Computed values

With r²SCAN+U, we obtain for Ac3CoO6 in No. 36 a hole effective mass along c of 3.9 m_0, an effective mass of holes in the b direction of 7.8 m_0 and a hole effective mass along [100] of 19 m_0. Calculations on tetragonal SrWO4 with DFT (r2SCAN) yield an in-plane (ab) hole effective mass of 2.7 m_0 and a hole effective mass along c of 12 m_0. With DFT (r2SCAN), we obtain for Cu2MnSiS4 in I-42m an in-plane (ab) hole effective mass of 1.8 m_0 and a hole effective mass along c of 2.3 m_0. With r²SCAN+rVV10, we obtain for Ca6Sb2AsP in No. 14 a mh* (3° from c*) of 0.44 m_0, an effective mass of holes in the b direction of 0.94 m_0 and a hole band mass in a direction inclined at 3° to [100] of 1.9 m_0. Calculations on LiSrInO3 in No. 11 with DFT (r2SCAN) yield an effective mass of holes at an angle of 12° to [101] of 4.5 m_0, an effective mass of holes in the b direction of 6.9 m_0 and an effective mass of holes at an angle of 14° to [10−1] of 13 m_0. With DFT (r2SCAN), we obtain for K2Mo2O7 in No. 12 an effective mass of holes in the b direction of 12 m_0, a hole effective mass along c of 14 m_0 and a hole effective mass perpendicular to the bc plane of 41 m_0. With DFT (r2SCAN), we obtain for Ra3P6O6N8 in No. 147 an in-plane (ab) hole effective mass of 0.91 m_0. With DFT (r2SCAN), we obtain for LiSr3Be3(BO3)3F4 in R3m an in-plane (ab) hole effective mass of 2.1 m_0 and a hole effective mass along c of 2.1 m_0.